First-principles data

Formula & Symmetry & System & Functional & Remark & Result \\
\hline
ZnNi$_2$In & P4/mmm, no. 123 & - & GGA-PBEsol & without LO-TO splitting & highest zone-center phonon frequency 241 cm⁻¹ \\
SnIrF6 & R-3 & on the lattice of PbIrF6 & SevenNet-l3i5 (machine-learned potential) & without LO-TO splitting & highest zone-center phonon frequency 544 cm⁻¹ \\
GaAl$_2$P$_3$ & P3m1, no. 156 & uniaxial strain ε = -0.8% along [0001] & HSE06 hybrid DFT & - & calculated band gap 2.21 eV \\
BaSnS$_2$ & P2$_1$/m, no. 11 & - & PET-OMAD-S (machine-learned potential) & - & formation energy -1.26 eV per atom \\